Calculated properties

Tl₄SrMn₃F₁₂ (100) (Im3̄m), terminated by a half-occupied layer of Tl₄F₂ over F, from the bulk band edges
functional: r2SCAN+U
EA: 2.0 eV

Heusler Ni₂MnGe (110) (Fm3̄m), terminated by Ni₂MnGe over Ni₂MnGe
functional: r2SCAN meta-GGA
local magnetic moment of the topmost Ni atoms: 0.39 Bohr magnetons
local magnetic moment of the topmost Mn atoms: 4.06 Bohr magnetons

ZrSe₁.₅Te₁.₅ (P2₁/m), randomly substituted solid solution
functional: HSE06 hybrid DFT
calculated smallest direct band-gap energy Eg,dir: 0.80 eV

m-zirconium oxide, Y–Ca complex (Y_Zr–Ca_Zr)
functional: HSE06 hybrid DFT
pair binding energy (EF = Ev + Eg/2, > 0 is attractive): -0.31 eV
pair binding energy (n-type limit, EF = Ec, > 0 is attractive): -0.31 eV

Nb₄O₅ (P4₂/nmc)
functional: r2SCAN meta-GGA
formation energy: -2.4 eV/atom

Ba3Ho4O9 (R32), (0001) surface, ending in Ho over 3 O
functional: r2SCAN meta-GGA
outward shift δz of outer Ho atoms with respect to mid-slab: -0.37 Å

LiSi₂N₃ (Cmc2₁), Si-site Al, under the most favorable growth conditions for the defect
functional: r2SCAN with HSE06 band edges
remark: further charges may be stable
formation energy at the VBM for charge state 0: 1.73 eV
formation energy at the VBM for charge state -1: 3.03 eV

Cu₂CdGeTe₄ (I4̄2m), Cd vacancy defect
functional: r2SCAN+rVV10 with HSE06 band edges
remark: further charges may be stable
(0/−) thermodynamic transition level above the valence band edge: 0.04 eV
(0/−) thermodynamic transition level below the conduction band edge: 0.65 eV
(−/2−) thermodynamic transition level above the valence band edge: 0.15 eV
(−/2−) thermodynamic transition level below the conduction band edge: 0.53 eV

MgP₄ (magnesium tetraphosphide) (P2₁/c), (001) face, terminated by a half-occupied layer of Mg over P, from the bulk band edges
functional: HSE06 hybrid DFT
EA: 3.8 eV

Ni₂ZrSb (0001) (P6₃/mmc), terminated by Zr over Ni
functional: r2SCAN meta-GGA
work function Φ: 3.0 eV

Hg₂SnS₂Br₂ (001) (P2₁/c), terminated by S over Hg, Hg (out of HgBr₂) and S, from the bulk band edges
functional: r2SCAN+rVV10
IP: 6.0 eV

Ag₂GaBSe₄ (101) (I4̄), terminated by Ag over Se, from the bulk band edges
functional: HSE06 hybrid DFT
IP: 5.7 eV